DFT results

## (010)-oriented IrNi$_5$ surface in Amm2, slab thickness = 3.8 Å
PBEsol+DMFT results
long-time d-shell moment in the paramagnet (maximum over sites): 0.717 Bohr magnetons
largest unscreened (instantaneous) d-shell local moment: 1.060 Bohr magnetons
effective mass enhancement: 2.525

## CoRu$_5$ in P-3m1
PBEsol+DMFT results
long-time d-shell moment in the paramagnet (maximum over sites): 0.588 Bohr magnetons
largest unscreened (instantaneous) d-shell local moment: 1.623 Bohr magnetons

## Sc2Fe3Al in P63/mmc, (10-10) surface, 8.6 Å film
PBEsol+DMFT results
long-time d-shell moment in the paramagnet (maximum over sites): 2.022 Bohr magnetons
largest unscreened (instantaneous) d-shell local moment: 2.392 Bohr magnetons

## Al$_3$Co$_4$Ta in I4/mmm
PBEsol+DMFT results
long-time d-shell moment in the paramagnet (maximum over sites): 0.335 Bohr magnetons
largest unscreened (instantaneous) d-shell local moment: 1.390 Bohr magnetons